Computed values

An O atom (bonded to 1 In, 1 Ga and 1 Zn; to 2 In, 1 Ga and 1 Zn without the defect; 3.38 Å from the defect) at an O vacancy holding one H (charge -1; as H on metal; the missing O was bonded to 3 In and 1 Ga; nearest metals Zn at 1.4 Å, In at 1.8 Å, In at 2.3 Å, Ga at 3.0 Å and Ga at 3.5 Å) in low-density a-InGaZnO4 model with ρ = 5.53 g·cm⁻³ was studied in HSE06 on r²SCAN geometries (remark: such values missed their lab check; a learned potential made the glass; metals trap two of the electrons, and in HSE06 such forms are almost never as stable as charge +1; includes a lasting rearrangement of the glass; the sign means little, as η is near 1), where its quadrupole coupling C_Q of ¹⁷O equals 3.60 MHz.